With PBE+D3(BJ), we obtain for LaPbSn2 (P4/mmm) (remark: doubtful: it includes the strain energy of another functional's geometry) a mixing energy relative to LaSn3 and LaPb3 in the Pm-3m structure of 7.987 meV atom⁻¹.
Calculations on LaPb2Sn (P4/mmm) with r2SCAN (remark: doubtful: it includes the strain energy of another functional's geometry) yield a mixing energy relative to LaSn3 and LaPb3 in the Pm-3m structure of 5.133 meV atom⁻¹.